{"formula": "tetragonal Ir2Si2Y", "sg": "#139", "xc": "RPBE", "remark": "not checked against measurements", "SF, summed over both spins [Å⁻²]": 18.1, "average carrier speed at the Fermi level [×10⁵ m/s]": 6.32, "density of states at the Fermi level [states/(eV atom)]": 0.421}